Calculated properties

According to GGA-PBE, Cu2LaO4 (I4_1/a) (nonmagnetic calculation) has a crystal density of 6.33 g/cm3, an energy of cohesion of 5.01 eV atom⁻¹ and a DOS at the Fermi level of 0.69 per eV per atom.

According to r2SCAN+D4, MoO6TeZn (P2_12_12) has a crystal density of 5.47 g/cm3 and a signed distance to the hull of all other phases (positive above) of 8 meV/atom. Experiment gives it a density of 5.412 g/cm³ (orthorhombic, from X-ray cell).

According to r²SCAN, ReBe2 (P63/mmc) has a crystal density of 11.61 g/cm3, an energy of cohesion of 5.45 eV atom⁻¹ and a DOS at the Fermi level of 0.33 per eV per atom. When ReBe2 (P63/mmc) is measured, the density is 11.632 g/cm³ (X-ray density).

According to rev-vdW-DF2, Ba2NaPt3 (R-3m) has a crystal density of 10.86 g/cm3, a signed distance to the hull of all other phases (positive above) of 109 meV/atom and a DOS at the Fermi level of 0.69 per eV per atom.

At the r2SCAN+rVV10 level, BiCuP2Se6 (P-31c) shows a crystal density of 5.45 g/cm3, a signed distance to the hull of all other phases (positive above) of 17 meV/atom and an energy of cohesion of 3.21 eV atom⁻¹.

At the r2SCAN+rVV10 level, NiCr2S4 (C2/m) shows a crystal density of 4.30 g/cm3.

At the r²SCAN level, GeNiPa (Pnma) shows a crystal density of 11.28 g/cm3, a signed distance to the hull of all other phases (positive above) of 22 meV/atom, an energy of cohesion of 5.58 eV atom⁻¹ and a DOS at the Fermi level of 0.54 per eV per atom.

At the r2SCAN+rVV10 level, HfPbS4Tl2 (P2/m) shows a crystal density of 7.57 g/cm3, a signed distance to the hull of all other phases (positive above) of 53 meV/atom and an energy of cohesion of 4.35 eV atom⁻¹.

According to r2SCAN+U+rVV10, InVCl3 (Imma) has a crystal density of 3.78 g/cm3 and a signed distance to the hull of all other phases (positive above) of 38 meV/atom.

At the r2SCAN+rVV10 level, BiLiS2 (R-3m) shows a crystal density of 5.49 g/cm3, a signed distance to the hull of all other phases (positive above) of -9 meV/atom and an energy of cohesion of 3.45 eV atom⁻¹.

At the r2SCAN+rVV10 level, Li(NH3)Cl (lithium chloride monoammoniate) (P2_1) shows a crystal density of 1.44 g/cm3, a signed distance to the hull of all other phases (positive above) of -25 meV/atom and an energy of cohesion of 3.43 eV atom⁻¹.

According to r2SCAN+rVV10, Cl7FeMn2 (P-1) has a crystal density of 3.21 g/cm3, a signed distance to the hull of all other phases (positive above) of 21 meV/atom and an energy of cohesion of 3.54 eV atom⁻¹.